Q: What does DFT (PBEsol) give for ZrIr2Ga in I4/mmm, no. 139?
A: The electronic density of states near the Fermi level (within about 0.2 eV) is 0.258 states/eV per atom, the mean magnitude of the group velocity on the Fermi surface is 8.068 10⁵ m/s, the modulus of rigidity (Hill average) is 80.68 GPa, the VRH Young's modulus is 216.8 GPa, the c11 is 285.1 GPa and the c12 is 207.1 GPa.

Task: estimate the DFT (PBEsol) result for pyrite-type NiS2 in Pa-3.
Answer: electronic density of states near the Fermi level (within about 0.4 eV) 0.697 states/eV per atom, modulus of rigidity (Hill average) 50.01 GPa, VRH Young's modulus 132.4 GPa, c11 177.7 GPa, c12 98.70 GPa and c44 58.54 GPa

Q: What does HSE06 hybrid DFT give for SrPb2SnO in P4/mmm, no. 123?
A: The electronic density of states near the Fermi level (within about 0.4 eV) is 0.212 states/eV per atom, the modulus of rigidity (Hill average) is 30.37 GPa, the VRH Young's modulus is 76.90 GPa, the maximum zone-centre vibrational frequency of the computational cell is 328.6 1/cm, the Poisson's ratio from the Hill-averaged bulk and shear moduli is 0.266 and the speed of sound (longitudinal, polycrystalline) is 3.397 km/s.

Task: estimate the r2SCAN meta-GGA result for Zr5Zn in P4/mmm.
Answer: calculated density 6.617 g/cc, average nearest-neighbor distance 3.048 Å, length of lattice vector a 3.237 Å, unit-cell edge length c 12.49 Å and average distance from the Zn site to its 12 nearest neighbors 3.018 Å

Q: What does DFT-LDA give for ZnPt in Pm-3m (remark: doubtful)?
A: The mean magnitude of the group velocity on the Fermi surface is 5.572 10⁵ m/s.

Task: estimate the DFT-LDA result for MgAs2 in I4122, no. 98.
Answer: cell volume per atom 22.9 Å^3/atom

Q: What does r2SCAN meta-GGA give for MnFe2Al3 in P4/mmm (at 12 GPa)?
A: The cell volume per atom is 11.3 Å^3/atom.

Q: What does r2SCAN meta-GGA give for Ni2Co3Pd in P-6m2, no. 187 ((11-20) biaxial strain, ε = -1.5%)?
A: The cell volume per atom is 11.3 Å^3/atom.

Task: estimate the HSE06 hybrid DFT result for Lu2C3N6 in R-3c.
Answer: computed bandgap 5.43 eV

Q: What does DFT (PBEsol) give for PtAl in P3m1?
A: The electronic density of states near the Fermi level (within about 0.2 eV) is 0.383 states/eV per atom, the isotropically averaged Drude plasma energy is 4.719 eV, the bare in-plane plasma frequency ωp,ab is 4.911 eV, the Drude plasma energy ħω_p along the c axis is 4.311 eV, the product of resistivity and electron mean free path, averaged over directions is 14.27 10⁻¹⁶ Ω m² and the basal-plane ρλ is 12.76 10⁻¹⁶ Ω m².

Task: estimate the optPBE-vdW result for MgPtPd2 in P4/mmm, no. 123.
Answer: cell volume per atom 15.7 Å^3/atom

Task: estimate the PET-OMat-S+D3(BJ) (machine-learned potential) result for wurtzite ZnS in P63mc.
Answer: softest optical mode frequency at q = 0 (negative if unstable) 69.36 1/cm

Q: What does DFT-LDA give for In4P2NSb in P3m1, no. 156 (remark: without LO-TO splitting)?
A: The top zone-centre optical mode is 517 1/cm.

Task: estimate the CAM-B3LYP result for chalcopyrite CuBSe2 (uniaxial [001] strain of -3%).
Answer: cell volume per atom 17.0 Å^3/atom

Q: What does r2SCAN+SOC give for HfV3Ga2C2 in P3m1?
A: The electronic density of states near the Fermi level (within about 0.2 eV) is 0.511 states/eV per atom.

Q: What does DFT-LDA give for Sn2CSi5 in P-42m, no. 111?
A: The electronic density of states near the Fermi level (within about 0.2 eV) is 0.332 states/eV per atom.

Q: What does HSE06 hybrid DFT give for Mo5W4 in P-3m1, no. 164?
A: The cell volume per atom is 15.6 Å^3/atom.

Task: estimate the mBEEF result for Ca4PAsO in I4mm.
Answer: effective mass of electrons 0.35 m0

Task: estimate the PET-OMAD-S (machine-learned potential) result for AlCu3 in Pmmm, no. 47.
Answer: compression modulus 134 GPa

Q: What does DFT-LDA give for ZnBiP in I212121, no. 24 (remark: without LO-TO splitting)?
A: The top zone-centre optical mode is 339 1/cm.

Task: estimate the DFT (PBEsol) result for SrCuZnGa in R3m.
Answer: cell volume per atom 21.3 Å^3/atom

Task: estimate the vdW-DF-cx result for Cu2MgGeTe4 in I-42m, no. 121 (remark: doubtful: it includes the strain energy of another functional's geometry).
Answer: formation energy -0.19 eV per atom

Task: estimate the r2SCAN meta-GGA result for NbMoW in Imma, no. 74.
Answer: electronic density of states near the Fermi level (within about 0.2 eV) 1.059 states/eV per atom, isotropically averaged Drude plasma energy 3.789 eV and product of resistivity and electron mean free path, averaged over directions 10.87 10⁻¹⁶ Ω m²

Q: What does PBEsol+DMFT give for infinite-layer CaCuO2 ((110) biaxial strain, ε = -1.6%)?
A: The computed bandgap is 0.00 eV.
Experimentally, unstrained CaCuO2 (P4/mmm) has a band gap of 1.5 eV.